First-principles data

LAK with a full core hole on r²SCAN geometries run on amorphous InGaZnO₄ generated with a cooling rate of 270 K/ps, O atom (neighbours Ga at 1.81 Å (which has 4 O), Ga at 1.88 Å (5 O), Zn at 1.97 Å (5 O)), defect-free, quenched sample 4, 1 eV broadening, energy scale calibrated to ZnO's measured peak (remark: not checked against measurements; a learned potential made the glass) finished: O K-edge XANES peak height (absolute cross section, peak 1 of 3) = 1.33 Mb, O K-edge absorption cross section at the 2nd of 3 peaks = 1.26 Mb, peak absorption cross section σ_peak at the oxygen K edge (3rd peak out of 3) = 0.51 Mb